Computed values

When HfAuGe2 in No. 129 is calculated with r2SCAN, the real part of the relative permittivity at 633 nm is -4.4 and the imaginary part of the dielectric function at 633 nm is 24.
When HfFe6Ge4Si2 in No. 191 is calculated with r2SCAN, the shear modulus of elasticity is 97.1 GPa, the elastic modulus is 241 GPa, the Poisson's ratio is 0.24, the mass per unit volume is 8.23 g cm⁻³, the bulk modulus under hydrostatic loading is 153 GPa and the universal anisotropic index is 0.18.
We ran r2SCAN on La6O5N in C2/m and found that its volume-normalized absorption cross section of a small nanosphere in water (400–700 nm) is 57 μm²/μm³ and its volume-normalized absorption cross section of a small nanosphere in water (700–1350 nm) is 4.3 μm²/μm³.
We ran r²SCAN shifted to the HSE06 gap on Ba2ThO4 in No. 55 and found that its absorption threshold for vertical transitions at α = 1 μm⁻¹ is 4.87 eV, its calculated optical absorption onset relative to E_g is 0.33 eV, its absorption threshold for vertical transitions at α = 10 μm⁻¹ is 5.39 eV, its α_dir(589 nm) is 0.00 per μm and its theoretical maximum power conversion efficiency of a 0.5 μm thick solar cell from direct absorption is 0.0 %.
We ran r2SCAN on WPtAu in No. 129 and found that its Fermi-level DOS including spin-orbit effects is 0.46 per eV per atom.
When CuAs2Te in C2/m is calculated with r2SCAN, the K_0 is 66 GPa.
We ran r²SCAN+rVV10 on InTeS in Cmcm and found that its real part of the relative permittivity at 633 nm is 11 and its imaginary part of the dielectric function at 633 nm is 5.0.
When Sc4GeTeSe2 in P2/m is calculated with r2SCAN, the C44 is 60.8 GPa, the C55 is 58.9 GPa, the C66 is 51.2 GPa, the C15 is -14.2 GPa, the C25 is 15.9 GPa and the C35 is 3.2 GPa.